Simulation summary

AgSnBi [R-3m], (10-11) surface, 11.5 Å film by r2SCAN => density of states within about 0.2 eV of the Fermi level 0.399 states/eV per atom
Cs2CaCd2Te4 [C2/m] by r2SCAN+D3(BJ)-ATM => computed widest gap near the Fermi level 1.969 eV, computed gap between filled and empty levels 1.969 eV